Computed values

The etch step *Hf + *OH + HCl(g) → *Hf-Cl + H2O(g) (HCl turning OH into H2O) on aminated monoclinic HfO2(001) surface carrying 3.8 μ-NH2 and 3.8 μ-OH groups per nm² (1.06 nm² surface cell) was studied in ωB97M-V//r²SCAN+rVV10 (remark: not checked against measurements; other bonds change too; the surface is metastable, as it has a lower form), where its reaction energy (from the separated reactants to the separated products) equals 0.83 eV, its reaction energy (from the separated reactants to the adsorbed products, before desorption) equals -1.45 eV and its desorption energy of the gaseous product equals 2.28 eV. an O vacancy with added 2 F near the interface of amorphous Al2O3 on amorphous InGaZnO4 (2.4 Å into the amorphous InGaZnO4 from interface 1) was studied in HSE06 hybrid DFT (remark: one site in one model), where its net spin moment (charge state 0) equals 0.00 μB. Within LAK on r²SCAN geometries, an O atom (bonded to 4 In; to 3 In without the defect; 2.76 Å from the defect) at interstitial H (charge -1; as H on metal; nearest metals In at 1.8 Å, Zn at 2.3 Å, In at 2.8 Å, Zn at 3.0 Å and Zn at 3.1 Å) in amorphous InGaZnO_x (In/Ga/Zn molar ratio 4/2/3) (remark: such values missed their lab check; a learned potential made the glass; usually not the lowest form at this charge; the sign means little, as η is near 1) is found to have a quadrupole coupling C_Q of ¹⁷O of 1.05 MHz. antipolar orthorhombic (Pbca) ZrO2 doped with 6.25 cat.% Ge (stress-free, Zr30Ge2O64 SQS supercell, one configuration) was studied in DFT-LDA (remark: not checked against measurements), where its shortest edge of the pseudocubic cell equals 4.980 Å, its middle edge of the pseudocubic cell equals 5.016 Å and its longest edge of the pseudocubic cell equals 5.180 Å. the CsCl-type NiAl(110) / CsCl-type RuAl(110) junction (listed from the bottom up, strained by up to 2.1%, close-packed rows parallel) was studied in r²SCAN + Landauer transport (remark: this method missed its lab check on sharp joins of pure metals; an idealized interface; it has moments that may be an artifact), where its specific resistance equals 1.36 fΩ m², its mean electron reflection probability (incident from the lower NiAl) equals 55.4 %, its mean electron reflection probability (incident from the upper RuAl) equals 66.9 % and its Landauer conductance per area equals 0.4493 ×10¹⁵ S/m². an unsupported (001) nanosheet comprising 6 cationic layers of t-Hf0.5Zr0.5O2 (P42/nmc) (orientation referred to a 3.6 Å × 3.6 Å × 5.2 Å cell, cation planes alternately Hf and Zr, 1 surface O per 26 Å² on each face replaced with 2 F apiece) was studied in r²SCAN+rVV10 (remark: not checked against measurements; the film left that phase as it relaxed, and what it became depends on the search), where its effective coordination number in cation layer 1 (counted from the surface, mean of both faces) equals 6.1, its effective coordination number in cation layer 2 (counted from the surface, mean of both faces) equals 6.6 and its effective coordination number in cation layer 3 (counted from the surface, mean of both faces) equals 6.6. Within ωB97X-D3(BJ), gaseous AlF2(NH2)⁻ (doublet, anion of: amidodifluoroaluminium) is found to have a Al-F distance (center to ligand) of 1.709 Å, a Al-N distance of 1.847 Å, a F-Al-F angle of 111 degrees and a F-Al-N angle of 109 degrees. Within ωB97X-D3(BJ), gaseous Ru(OSiH3)Cp(CO)2 is found to have a dipole moment of 5.44 D. A free-standing 1.12 nm thick (10-10) film of Pd2Si [P-62m] (14 atomic layers, both faces Pd-terminated and cut 0.34 Å above the next Si layer, 300 K, current along [0001], by projection on atomic spheres) was studied in r2SCAN meta-GGA, where its share of the ballistic conductance (layer 1 from the top, Pd) equals 8.9 %, its share of the ballistic conductance (layer 2 from the top, Si) equals 3.4 %, its share of the ballistic conductance (layer 3 from the top, Pd) equals 7.2 %, its share of the ballistic conductance (layer 4 from the top, Pd/Si) equals 15.2 %, its share of the ballistic conductance (layer 5 from the top, Pd) equals 5.9 % and its share of the ballistic conductance (layer 6 from the top, Si) equals 2.9 %. an isolated pair of neutral He and La atoms (lowest electronic state found, head-on collision, by centre-of-mass energy) was studied in scalar-relativistic PBE0 (remark: not checked against measurements), where its distance of closest approach (at 1000 eV) equals 0.295 Å and its distance of closest approach (at 3000 eV) equals 0.1725 Å. Within r²SCAN+rVV10, polar orthorhombic (Pca21) HfO2 with Sr on 6.25% of the cation sites and compensating vacancies on 3.12% of the O sites (stress-free, one quasi-random Hf30Sr2O62 cell, uniform polarization reversal with the polar and spacer layers swapping roles) (remark: not checked against measurements; the band's highest image may be no saddle) is found to have a switching barrier of 69.9 meV per formula unit. a single Ge adatom on Co(0001) was studied in r²SCAN+rVV10 (remark: not checked against measurements), where its adsorption energy from the free atom (negative if bound) equals -4.554 eV.